DFT results

YMg2Ga4 (C2/c)
functional: r²SCAN
volume-specific absorption cross-section σ_abs/V of a small sphere in H₂O (400–700 nm): 11 μm²/μm³
volume-specific absorption cross-section σ_abs/V of a small sphere in H₂O (700–1350 nm): 5.1 μm²/μm³

Zr3Cu2Au (P4mm)
functional: r²SCAN
closest Cu–Au contact distance: 2.74 Å
closest Zr–Cu contact distance: 2.82 Å
closest Zr–Au contact distance: 2.86 Å

CeCrB4 (Pbam)
functional: r²SCAN
Bader partial charge averaged over Ce sites: 1.55 e
Bader partial charge averaged over Cr sites: 0.89 e
Bader partial charge averaged over B sites: -0.61 e

BaMgPdAu (R3m)
functional: r²SCAN
enthalpy of formation: -0.67 eV/atom